{"compound": "tetragonal GaNaTe2", "space_group": "#140", "method": "GGA-PBE", "calculated band gap [eV]": 0.2}
{"compound": "rhombohedral V3Cr2Al3O12", "space_group": "#146", "method": "r²SCAN+U", "bulk modulus [GPa]": 238}
{"compound": "orthorhombic P4S3", "space_group": "#62", "method": "r²SCAN+D4", "density [g/cm³]": 2.12, "energy above competing phases [meV/atom]": 5, "measured": "P4S3 (phase not stated): density = 2.03 g/cm³ (290 K, orthorhombic)"}
{"compound": "orthorhombic Hf2ScB5C", "space_group": "#38", "method": "r²SCAN", "density [g/cm³]": 8.99, "cohesive energy [eV/atom]": 7.03, "states at Fermi level [per eV per atom]": 0.094}